compound, case, functional, Wiberg bond order from In to the ligand's ring N, Wiberg bond order from In to water
[In(C3H4N2)3(H2O)3]3+ in water, "octahedral, singlet, ligand bound by 3 ring N, protonated at ring N ×3; ligand, in any protonation state: imidazole", ωB97M-V/SMD//B3LYP-D4 with no outer waters, 0.42, 0.28